Simulation summary

As<sub>4</sub>SeTh<sub>5</sub> in Immm by r²SCAN+rVV10 → net magnetic moment μ 0.00 μB/atom
Al<sub>36</sub>NiTi<sub>36</sub>Zr<sub>35</sub> in R-3m by r2SCAN meta-GGA (remark: the magnetic order is undecided) → net magnetic moment μ 0.02 μB/atom
Sr4Sn3O10 in Pbca by r2SCAN meta-GGA → net magnetic moment μ 0.00 μB/atom
NiCu2Zn5 in P4/mmm by r²SCAN+rVV10 → net magnetic moment μ 0.00 μB/atom